| compound | space group | system | functional | remark | result |
|---|---|---|---|---|---|
| AgCu | No. 123 | (110) face, 4.1 Å film | hybrid DFT (HSE06) | doubtful: it includes the strain energy of another functional's geometry | surface energy σ 1.02 J/m^2 |
| RbSnCl3 | No. 11 | - | DFT (r2SCAN) | - | conduction-band effective mass 2.89 mₑ |
| Ta2S | No. 129 | atomically thin sheet, 1 layer | OFR2 | - | density of states N(E) averaged over approximately EF ± 0.2 eV 0.699 states/eV per atom |
| RuPt2CuAl8 | No. 89 | - | r2SCAN+rVV10 | doubtful: the cells may differ in a second way, such as a distortion that only some of them made, so their differences needn't come from the stated change | density of states N(E) averaged over approximately EF ± 0.4 eV 0.416 states/eV per atom |
| ZrNi2Si2 | I4/mmm | Co substituting for Si, 1 in 10 | AM05 | - | density of states N(E) averaged over approximately EF ± 0.4 eV 0.676 states/eV per atom |
| ordered In0.25Ga0.75P0.25As0.75 | No. 25 | neutral Ga vacancy (V_{Ga}) (next to 4 As), 32-atom cell, from the pure elements | DFT (r2SCAN) | - | defect formation energy 3.85 eV |
| K2MnI5 | No. 107 | neutral K vacancy (V_{K}), 32-atom cell | PBEsol+DMFT | - | largest paramagnetic-state d-shell local moment at long times 4.284 μ_B; maximum short-time (τ = 0) d-shell moment 4.374 μ_B |
| ordered Sn0.25Ge0.75Se0.75Te0.25 | No. 8 | (010) face, 8.1 Å film | hybrid DFT (HSE06) | - | ionization potential (IP) 5.16 eV |